{"formula": "Ca2Mg3Ag", "sg": "P63/mmc", "case": "(10-10) surface, 5.3 Å film", "xc": "r²SCAN+D4", "vacuum work function [eV]": 3.02}
{"formula": "Mg2NbPd3 intermetallic", "sg": "P4/mmm", "case": "(101) facet, 14.1 Å film", "xc": "GGA-PBEsol", "vacuum work function [eV]": 3.99}
{"formula": "RhPd4Ni4 intermetallic", "case": "(100)-oriented film, about 8 Å thick (on the ordered crystal's own axes), with Au for the outermost Ni", "xc": "r²SCAN", "vacuum work function [eV]": 5.08}
{"formula": "TiPt5", "sg": "Cmmm", "case": "(100) surface, 3.9 Å film", "xc": "r²SCAN+SOC", "vacuum work function [eV]": 5.29}
{"formula": "Rh4PtAl5 intermetallic", "sg": "P4/mmm", "case": "(110) facet, 8.3 Å film", "xc": "GGA-PBEsol", "vacuum work function [eV]": 4.84}
{"formula": "CF2Ti2", "sg": "P-3m1", "case": "nanosheet, 3 layers", "xc": "rVV10", "vacuum work function [eV]": 4.90}
{"formula": "La2PSb2Sc2", "sg": "I4/mmm", "case": "(100) facet, 7.2 Å film", "xc": "r²SCAN+SOC", "vacuum work function [eV]": 3.24}
{"formula": "WTi3C4", "sg": "I4/mmm", "case": "(100) surface, 4.3 Å film", "xc": "GGA-PBEsol", "vacuum work function [eV]": 3.66}
{"formula": "Sr5AgZn4 intermetallic", "sg": "P4/mmm", "case": "(101) facet, 14.9 Å film", "xc": "HSE", "vacuum work function [eV]": 2.98}
{"formula": "CaY4Pt5 intermetallic", "case": "(101)-oriented film, about 10 Å thick ({510} on the underlying cubic axes), with Pd for the outermost Pt", "xc": "N12", "vacuum work function [eV]": 3.30}
{"formula": "RuIrCu intermetallic", "case": "(101)-oriented film, about 10 Å thick, with Ni for the outermost Cu", "xc": "GGA-PBEsol", "vacuum work function [eV]": 4.85}
{"formula": "LaScNiP2 (lanthanum scandium nickel phosphide)", "sg": "P6_3mc", "case": "(10-10) facet, 6.9 Å film", "xc": "r²SCAN", "vacuum work function [eV]": 3.27}
{"formula": "B2CU", "sg": "Pmma", "case": "(001) facet, 8.1 Å film", "xc": "SG4", "vacuum work function [eV]": 4.37}
{"formula": "IrPd3As8", "sg": "R-3", "case": "(0001) surface, 3.5 Å film", "xc": "r²SCAN+SOC", "remark": "doubtful: the cells may differ in a second way, such as a distortion that only some of them made, so their differences needn't come from the stated change", "vacuum work function [eV]": 4.90}
{"formula": "ZrIr2Zn intermetallic", "sg": "Fm-3m", "case": "(110) facet, 8.9 Å film", "xc": "r²SCAN", "vacuum work function [eV]": 4.38}
{"formula": "Ca4PdIn", "sg": "C2/c", "case": "(001) surface, 8.4 Å film", "xc": "SOGGA", "vacuum work function [eV]": 2.85}
{"formula": "Rh3Cu7 intermetallic", "sg": "C2/m", "case": "(110) facet, 14.1 Å film", "xc": "r²SCAN+SOC", "vacuum work function [eV]": 4.70}
{"formula": "CeN (cerium nitride)", "sg": "Fm-3m", "case": "(110) facet, 5.3 Å film", "xc": "GGA-PBEsol", "vacuum work function [eV]": 2.25}
{"formula": "PtCuAl intermetallic", "sg": "P-3m1", "case": "(11-20) facet, 8.5 Å film", "xc": "r²SCAN+SOC", "vacuum work function [eV]": 5.01}
{"formula": "Ti4Al intermetallic", "sg": "Imma", "case": "(100) facet, 6.6 Å film", "xc": "r²SCAN+D3(BJ)", "vacuum work function [eV]": 4.31}
{"formula": "Hf5Pd3 intermetallic", "sg": "P4/mmm", "case": "(110) facet, 4.6 Å film", "xc": "GGA-PBEsol", "vacuum work function [eV]": 3.97}
{"formula": "Hf2Co3Ge", "sg": "P63/mmc", "case": "(10-10) surface, 12.9 Å film", "xc": "r²SCAN", "vacuum work function [eV]": 4.11}
{"formula": "FeCo2 intermetallic", "sg": "C2/m", "case": "(110) facet, 13.6 Å film", "xc": "HSEsol", "vacuum work function [eV]": 4.11}
{"formula": "ScZrZn2 intermetallic", "sg": "Fm-3m", "case": "(110) facet, 9.3 Å film", "xc": "HSE12s+SOC", "vacuum work function [eV]": 3.97}